Computed values

r2SCAN+rVV10 gives Zn3SnSb3 (R-3) an interband ε$_{2}$ averaged over 800–2500 nm of 29.